Q: What does r2SCAN+rVV10 give for BiNaK2Cl6 (P21/c)?
A: The Bi–Cl nearest-neighbor distance is 2.71 Å, the Na–Cl nearest-neighbor distance is 2.73 Å and the K–Cl nearest-neighbor distance is 3.10 Å.

Task: estimate the HSE06 + spin-orbit coupling result for CuPS (Pnma).
Answer: largest eigenvalue of the hole effective mass tensor 1.0 mₑ, hole density-of-states effective mass 0.48 mₑ and effective DOS N_v (T = 300 K) 8.2e+18 cm⁻³

Q: What does DFT-r2SCAN give for Zn6Au2Pt (Fmmm)?
A: The bare plasma frequency ω_pl is 6.92 eV, the √⟨v_F²⟩ is 10.7 ×10⁵ m/s, the ρ_0λ product is 11.5 ×10⁻¹⁶ Ω m², the ħω_p,min is 6.07 eV, the Drude plasma energy (maximum over directions) is 7.44 eV and the ρ × λ (best axis) is 9.81 ×10⁻¹⁶ Ω m².

Task: estimate the DFT-r2SCAN result for OsLaSi (P4/nmm).
Answer: imaginary part of the dielectric constant due to interband transitions at 0.5 eV 19, imaginary part of the dielectric constant due to interband transitions at 0.75 eV 13, imaginary part of the dielectric constant due to interband transitions at 1 eV 22, imaginary part of the dielectric constant due to interband transitions at 1.25 eV 22, imaginary part of the dielectric constant due to interband transitions at 1.5 eV 13 and imaginary part of the dielectric constant due to interband transitions at 2 eV 14

Q: What does DFT-r2SCAN give for Ga3PdNi2 (P4/mmm)?
A: The Ni–Ga nearest-neighbor distance is 2.50 Å and the Pd–Ga nearest-neighbor distance is 2.66 Å.

Q: What does DFT-HSE06 give for Ba4P2S (Fd-3m)?
A: The theoretical electronic band gap is 1.76 eV.

Q: What does DFT-r2SCAN give for Cu5Mo (P4/mmm)?
A: The real permittivity ε′ at 633 nm is -14 and the imaginary part of the dielectric function at 633 nm is 18.

Task: estimate the DFT-r2SCAN result for InZnMg6 (P4/mmm).
Answer: real permittivity ε′ at 633 nm -30 and imaginary part of the dielectric function at 633 nm 12

Task: estimate the DFT-r2SCAN result for Mo5Nb2Ta (I4/mmm).
Answer: L* 80, a* value 1, yellowness (b*) -2 and C* value in CIELAB color space 2

Q: What does DFT-r2SCAN give for CuInAl4Se8 (C2)?
A: The bulk modulus K is 42 GPa.

Q: What does DFT-r2SCAN give for Ir2LaBa3O9 (P63/mmc)?
A: The cell volume per atom is 15.4 Å³ per atom.

Task: estimate the DFT-r2SCAN result for Ga2RhLa2 (C2/m).
Answer: product of resistivity and electron mean free path along the least favourable axis 30.9 ×10⁻¹⁶ Ω m²